Computed values

solid Hf(C8H13O3)2(OiPr)2 (C8H13O3 has SMILES CC([O-])=CC(=O)OC(C)(C)C), molecular crystal, space group C2/c, 2 formula units per primitive cell
functional: rev-vdW-DF2
remark: this method missed its lab check on differences between like compounds; melting and decomposition are ignored; this method overstates metal-organics' vapor pressures, on average over tenfold; a very soft mode may overstate the entropy and pressure; this functional's sublimation energies depend on the pseudopotentials
log10 of the vapor pressure in Pa at 25 °C: -4.6
log10 of the vapor pressure in Pa at 100 °C: 0.3
log10 of the vapor pressure in Pa at 150 °C: 2.5
log10 of the vapor pressure in Pa at 200 °C: 4.3
T<sub>sub</sub>(P<sub>vap</sub> = 1 Torr): 413 K

pristine AlN(10-10), surface N atom (bonded to 3 Al, and to Al of the adsorbate; level with the adsorbate-free surface's top heavy atom; one of 2 alike) beside intact adsorbed AlCl3, coverage 1.08 per nm²
functional: r²SCAN+rVV10
remark: at best metastable, as a reacted form is lower
smallest bond length d(N–Al): 1.83 angstrom
longest N-Al bond distance: 1.93 angstrom
length of the N-Al bond to the adsorbed species: 1.98 angstrom

aqueous Ge-Si scission with OH⁻ as the etching species (GeH<sub>2</sub>(SiH<sub>3</sub>)-SiH<sub>3</sub> cluster for SiGe), 3 further explicit waters, etchant at 1 mol/L, direct path with no adduct
functional: B3LYP-D4/C-PCM
remark: this method missed its lab check; ωB97M-V's barriers for Ge and SiGe are far above those from measured etch rates
free energy difference at 25 °C between the two points that fix the ωB97M-V barrier (upper minus lower): 122.4 kJ mol⁻¹

reaction 1/2 [CoCl2]2(g) + 6 SiH2I2(g) → CoSi2(s) + 3 SiI4(g) + SiCl2(g) + 6 H2(g)
functional: RPBE//rev-vdW-DF2
remark: this method missed its lab check, putting depositions too far uphill
reaction energy (electronic): -1.35 eV
Δ<sub>r</sub>G at 200 °C, p<sub>i</sub> = 1 bar for every gas: -2.73 eV
Δ<sub>r</sub>G at 300 °C, p<sub>i</sub> = 1 bar for every gas: -2.98 eV
Δ<sub>r</sub>G at 400 °C, p<sub>i</sub> = 1 bar for every gas: -3.23 eV

amorphous In-Zn-O with In:Zn = 1:5, O atom (neighbours Zn at 1.90 Å (which has 3 O), Zn at 2.04 Å (4 O), Zn at 2.07 Å (4 O), In at 2.25 Å (5 O); 2.16 Å from the defect) at an O vacancy (charge +1; the missing O was bonded to 4 Zn; nearest metals Zn at 1.9 Å, Zn at 1.9 Å, Zn at 2.0 Å, Zn at 2.1 Å and Zn at 3.5 Å)
functional: HSE06 on r²SCAN geometries
remark: not checked against measurements; a learned potential made the glass; it may ionize in a larger cell; this form is never the stable one in HSE06
isotropic ¹⁷O hyperfine constant a<sub>iso</sub>: -48.1 MHz
oxygen-17 principal hyperfine parameter A of smallest magnitude: -40.8 MHz
intermediate-magnitude principal value of the ¹⁷O hyperfine tensor: -41.0 MHz
principal ¹⁷O hyperfine coupling constant of largest magnitude: -62.6 MHz

gas-phase dissociation Li(Me-amd) → Li + Me-amd, Me-amd: N,N'-dimethylacetamidinato
functional: CCSD(T)//ωB97X-D3(BJ)
remark: not checked against measurements
bond dissociation energy at 0 K: 3.85 eV

Si⁻ + SiCl<sub>3</sub> channel in DEA to Si(SiCl<sub>3</sub>) in the gas phase
functional: ωB97M-V//ωB97X-D3(BJ)
remark: not checked against measurements
reaction threshold energy from thermochemistry at 0 K: 1.52 eV

yttrium- and phosphorus-doped TiO<sub>2</sub> anatase (1 Y and 1 P in place of titanium in 8 formula units), lowest arrangement found, stress-free, space group Cm, the ideal anatase cell's axes a ≤ b
functional: PBEsol on r²SCAN+rVV10 geometries
remark: this method missed its lab check; the anatase cell is partly reconstructed
ε<sub>∞</sub>,aa: 5.97
ε<sub>∞</sub> (E ∥ b): 5.87
cc component of the high-frequency dielectric tensor ε<sub>∞</sub>: 5.10

amorphous InGaZnO<sub>4</sub>, O atom (bonded to 1 In, 1 Ga and 3 Zn; 2.61 Å from the defect) at an O vacancy holding two H (charge 0; as two H on metals; the missing O was bonded to 1 Ga and 3 Zn; nearest metals Zn at 1.7 Å, Zn at 1.9 Å, Zn at 2.5 Å, Ga at 3.1 Å and In at 3.4 Å)
functional: LAK on r²SCAN geometries
remark: such values missed their lab check; a learned potential made the glass; the sign means little, as η is near 1
oxygen-17 quadrupolar coupling C_Q: -2.22 MHz

pair of neutral Ba and Hg atoms in vacuum, lowest electronic state found, classical scattering by the repulsive part of the potential, by centre-of-mass energy
functional: scalar-relativistic CCSD(T)
remark: not checked against measurements
σ<sub>m</sub> at 100 eV: 6.13 Å²
σ<sub>m</sub> at 300 eV: 3.99 Å²

Ge-H scission by OH⁻ (aq., GeH(SiH<sub>3</sub>)<sub>2</sub>-H cluster for SiGe), 3 further explicit waters, etchant at 1 mol/L, direct path with no adduct
functional: ωB97M-V/C-PCM//B3LYP-D4
remark: this method missed its lab check; ωB97M-V's barriers for Ge and SiGe are far above those from measured etch rates
activation free energy at 25 °C (largest rise from the reactants or any earlier minimum): 128.1 kJ mol⁻¹
decadic logarithm of the Eyring–Polanyi rate per bond in s⁻¹ at 25 °C with etchant at 1 mol dm⁻³: -9.6

amorphous Ga<sub>2</sub>O<sub>3</sub>, Ga atom (bonded to 5 O; 3.49 Å from the defect) at interstitial H (charge -1; as H on metal; nearest metals Ga at 1.5 Å, Ga at 2.7 Å, Ga at 2.9 Å, Ga at 3.1 Å and Ga at 3.4 Å)
functional: HSE06 on r²SCAN geometries
remark: such values missed their lab check; a learned potential made the glass; usually not the lowest form at this charge
⁷¹Ga C_Q: 15.3 MHz